Computed values

We ran r2SCAN on triclinic F6Fr2O2 (P1) and found that its electron effective mass m* is 9.40 mₑ. We ran r2SCAN on cubic AuNa3O (Pm-3m) and found that its electron effective mass m* is 0.29 mₑ. We ran r2SCAN on FrRb4F5 (C2/m) and found that its electron effective mass m* is 0.45 mₑ. When hexagonal BaS2Sr (P6_3/mmc) is calculated with r2SCAN+rVV10, the electron effective mass m* is 0.58 mₑ. When RbAsIF3 (P-1) is calculated with r2SCAN, the electron effective mass m* is 1.80 mₑ. We ran r2SCAN+rVV10 on K3Tl5Br8 (R-3m) and found that its electron effective mass m* is 0.51 mₑ. We ran r2SCAN+rVV10 on SiBr2Cl2 (C2/c) and found that its electron effective mass m* is 0.82 mₑ. When orthorhombic BaF6HgMg (Imma) is calculated with r2SCAN, the electron effective mass m* is 0.69 mₑ.